First-principles data

According to transition-state theory on r²SCAN+rVV10, the ligand transfer O* + CH3COCl → O-CO(CH3)* + Cl*, which hands Cl to a top Si atom (originally bonded to 4 O) on amorphous SiO2 (1.4 free OH per nm²) (lateral cell area of 1.45 nm²) (remark: not checked against measurements; a higher saddle may lie on the way; a lower path may exist; one patch of a glass that a learned potential made; the barrier may be largely the molecule's release from another site; the site is in a strained three-membered ring; the surface is metastable, as it has a lower form) has a log10 of the gas-surface reaction rate per open site in s⁻¹ at 1 Torr and 150 °C, gas phase as the initial state of -9.5, a log10 of the gas-surface reaction rate per open site in s⁻¹ at 1 Torr and 250 °C, gas phase as the initial state of -7.7, a log10 of the gas-surface reaction rate per open site in s⁻¹ at 1 Torr and 350 °C, gas phase as the initial state of -6.4, a log10 of the first-order rate constant in s⁻¹ for reaction of the adsorbed reactant at 150 °C of -7.1, a log10 of the first-order rate constant in s⁻¹ for reaction of the adsorbed reactant at 250 °C of -3.2 and a log10 of the first-order rate constant in s⁻¹ for reaction of the adsorbed reactant at 350 °C of -0.6.